Simulation summary

Compound  Symmetry  Functional  Result
Na2SnGe2O6(OH)2  P-1  DFT-r2SCAN  elastic constant (C44) 43.9 GPa; elastic constant (C55) 28.8 GPa; elastic constant (C66) 36.5 GPa; elastic constant (C14) 3.7 GPa; elastic constant (C15) 1.2 GPa; elastic constant (C16) 10.8 GPa
CdZnTe2  Cm  r2SCAN+rVV10  elastic constant (C11) 74.9 GPa; elastic constant (C12) 30.1 GPa; elastic constant (C13) 36.3 GPa; elastic constant (C22) 70.2 GPa; elastic constant (C23) 35.5 GPa; elastic constant (C33) 69.4 GPa
La2Ge2Si  C2/m  DFT-r2SCAN  elastic constant (C44) 53.4 GPa; elastic constant (C55) 30.6 GPa; elastic constant (C66) 28.2 GPa; elastic constant (C15) -11.4 GPa; elastic constant (C25) 2.2 GPa; elastic constant (C35) -5.3 GPa
BaCaFe4O7  Cc  r2SCAN+U  elastic constant (C44) 25.1 GPa; elastic constant (C55) 32.9 GPa; elastic constant (C66) 32.8 GPa; elastic constant (C15) -0.8 GPa; elastic constant (C25) 4.4 GPa; elastic constant (C35) 0.6 GPa